crystal, symmetry, method, result, measured
Zr₃Ni₄As₄, I-42m, r2SCAN, calculated density 7.01 g/cm³; atomization energy per atom 5.11 eV/atom, -
Ti₇Fe₉Al₂, R-3m, r2SCAN, calculated density 6.00 g/cm³; signed distance to the hull of all other phases (positive above) 38 meV per atom; atomization energy per atom 4.80 eV/atom; density of states at the Fermi energy 0.51 per eV per atom, -
chalcopyrite CuGaTe2, I-42d, PBE, calculated density 5.71 g/cm³; signed distance to the hull of all other phases (positive above) -47 meV per atom; atomization energy per atom 3.03 eV/atom, "density = 5.99 g/cm³ (chalcopyrite), cohesive energy = 3.239 eV per atom (heat of atomization)"
ScMn₂P₂, I4/mmm, r2SCAN, calculated density 5.30 g/cm³; signed distance to the hull of all other phases (positive above) 134 meV per atom; atomization energy per atom 4.33 eV/atom; density of states at the Fermi energy 0.37 per eV per atom, -
silver permanganate, I-42m, r2SCAN+rVV10, calculated density 4.81 g/cm³; signed distance to the hull of all other phases (positive above) 135 meV per atom; atomization energy per atom 3.98 eV/atom, AgMnO4 (P21/c): density = 4.49 g/cm³ (298 K)
Pd₂SnSb, P-6m2, r2SCAN, calculated density 9.27 g/cm³; signed distance to the hull of all other phases (positive above) -6 meV per atom; atomization energy per atom 3.97 eV/atom; density of states at the Fermi energy 0.35 per eV per atom, -
MgMnVTe3, P-6m2, r2SCAN+rVV10, calculated density 5.85 g/cm³; signed distance to the hull of all other phases (positive above) 14 meV per atom; atomization energy per atom 3.68 eV/atom, -
zircon (ZrSiO₄), -, r2SCAN+D4, calculated density 4.66 g/cm³; signed distance to the hull of all other phases (positive above) -47 meV per atom, "density = 4.6 g/cm³ (zircon, natural zircon sand grains)"
TlCoF₄, P4/nmm, r2SCAN+U, calculated density 5.92 g/cm³; signed distance to the hull of all other phases (positive above) 81 meV per atom, -
LiGd₄O₂N₃, P3m1, r2SCAN, calculated density 7.98 g/cm³; signed distance to the hull of all other phases (positive above) 38 meV per atom; atomization energy per atom 6.03 eV/atom, -
iron uranate, I4₁/amd, r2SCAN+U, calculated density 7.46 g/cm³; signed distance to the hull of all other phases (positive above) 63 meV per atom, -
BaCu₄As₂, R-3m, r2SCAN+rVV10, calculated density 7.30 g/cm³; signed distance to the hull of all other phases (positive above) 47 meV per atom; atomization energy per atom 3.96 eV/atom; density of states at the Fermi energy 0.24 per eV per atom, -
K₂Sr₂NF₃, R-3m, r2SCAN+rVV10, calculated density 3.64 g/cm³; signed distance to the hull of all other phases (positive above) 2 meV per atom; atomization energy per atom 4.20 eV/atom, -
tetragonal palladium oxide, P4₂/mmc, r2SCAN, calculated density 8.13 g/cm³; signed distance to the hull of all other phases (positive above) -128 meV per atom; atomization energy per atom 4.06 eV/atom; density of states at the Fermi energy 0.19 per eV per atom, "density = 8.31 g/cm³, cohesive energy = 741 kJ/mol (heats of formation)"
PoTe, R3, r2SCAN+rVV10, calculated density 7.63 g/cm³; atomization energy per atom 2.46 eV/atom, -
RbK₂NpO₄, Pmna, r2SCAN, calculated density 4.27 g/cm³; signed distance to the hull of all other phases (positive above) 71 meV per atom; atomization energy per atom 4.64 eV/atom; density of states at the Fermi energy 0.13 per eV per atom, -
Li2Co(SO4)F2, P-1, r2SCAN, calculated density 3.41 g/cm³; signed distance to the hull of all other phases (positive above) 19 meV per atom; atomization energy per atom 4.49 eV/atom, -
tritellurium dichloride, P2₁/c, r2SCAN+rVV10, calculated density 4.60 g/cm³; signed distance to the hull of all other phases (positive above) 58 meV per atom; atomization energy per atom 2.39 eV/atom, "density = 4.98 g/cm³ (single crystal, X-ray density, X-ray diffraction)"
LiMn₃O₄, Immm, r2SCAN, calculated density 4.98 g/cm³; signed distance to the hull of all other phases (positive above) 18 meV per atom; atomization energy per atom 4.86 eV/atom; density of states at the Fermi energy 0.15 per eV per atom, -
BaCu₂F₈, I422, r2SCAN, calculated density 3.87 g/cm³; signed distance to the hull of all other phases (positive above) 90 meV per atom; atomization energy per atom 3.84 eV/atom, -
Gd₂AlGe₂, P4/mbm, r2SCAN, calculated density 7.49 g/cm³; atomization energy per atom 4.65 eV/atom; density of states at the Fermi energy 0.34 per eV per atom, -
palmierite-type Rb₂PbMo₂O₈, -, r2SCAN, calculated density 5.04 g/cm³; signed distance to the hull of all other phases (positive above) 11 meV per atom; atomization energy per atom 5.07 eV/atom, -
RbBe₂F₅, R3, r2SCAN+rVV10, calculated density 2.91 g/cm³; signed distance to the hull of all other phases (positive above) 33 meV per atom; atomization energy per atom 5.06 eV/atom, -
Th₂AsN₂, P-3m1, r2SCAN+rVV10, calculated density 9.16 g/cm³; signed distance to the hull of all other phases (positive above) 46 meV per atom; atomization energy per atom 6.83 eV/atom; density of states at the Fermi energy 0.54 per eV per atom, -